{"formula": "Zn0.75Ni0.25Pt", "sg": "P4/mmm, tetragonal", "case": "random alloy", "xc": "r²SCAN", "mean nearest neighbour distances (Ni–Ni) [Å]": 2.78, "mean nearest neighbour distances (Ni–Zn) [Å]": 2.79, "mean nearest neighbour distances (Ni–Pt) [Å]": 2.64, "mean nearest neighbour distances (Zn–Zn) [Å]": 2.85, "mean nearest neighbour distances (Zn–Pt) [Å]": 2.65}
{"formula": "Sr0.8Ca0.2Ni4O8", "sg": "R-3m, rhombohedral", "case": "random alloy", "xc": "r²SCAN+U", "mean nearest neighbour distances (Ca–O) [Å]": 2.42, "mean nearest neighbour distances (Sr–O) [Å]": 2.50}
{"formula": "Ir0.062Ti0.938O2", "sg": "Pbca, orthorhombic", "case": "random alloy", "xc": "r²SCAN", "mean nearest neighbour distances (Ti–O) [Å]": 1.96, "mean nearest neighbour distances (Ir–O) [Å]": 1.99}
{"formula": "Ru0.133Ga0.867As", "sg": "F-43m, cubic", "case": "random alloy", "xc": "r²SCAN", "mean nearest neighbour distances (Ga–As) [Å]": 2.46, "mean nearest neighbour distances (Ru–As) [Å]": 2.37}
{"formula": "Bi2FeAl3O9", "sg": "Pbam, orthorhombic", "case": "random alloy", "xc": "r²SCAN+U", "mean nearest neighbour distances (Fe–O) [Å]": 1.96, "mean nearest neighbour distances (Al–O) [Å]": 1.86}
{"formula": "Zn0.75Co0.25TiO3", "sg": "R-3, rhombohedral", "case": "random alloy", "xc": "r²SCAN+U", "mean nearest neighbour distances (Co–O) [Å]": 2.12, "mean nearest neighbour distances (Zn–O) [Å]": 2.13}
{"formula": "Sc0.9In0.1NbO4", "sg": "P2/c", "case": "random alloy", "xc": "r²SCAN", "mean nearest neighbour distances (Sc–O) [Å]": 2.12, "mean nearest neighbour distances (In–O) [Å]": 2.16}
{"formula": "LiTa0.25Nb0.75O3", "sg": "R3c, rhombohedral", "case": "random alloy", "xc": "r²SCAN", "mean nearest neighbour distances (Nb–O) [Å]": 2.00, "mean nearest neighbour distances (Ta–O) [Å]": 2.00}